Computed values

According to r2SCAN+rVV10, Cl on S's site with added H near the interface of amorphous HfO2 on monolayer MoS2 (1.3 Å into the monolayer MoS2 from interface 1) (remark: one site in one model; shallow levels aren't counted) has a ground-state charge for an electron chemical potential at the VBM of monolayer MoS₂ of 2 e and an energetically most favourable defect charge with the Fermi level at the CB edge of a single MoS₂ layer of 0.00 e.